With DFT (r2SCAN), we obtain for B on Si's site next to Mg on Si's site in α-quartz SiO2 (P3221) (charge 0, C1 symmetry, atom: the defect's O, with 1 O and 1 Si as neighbours) an O–O–Si bond angle of 105 °.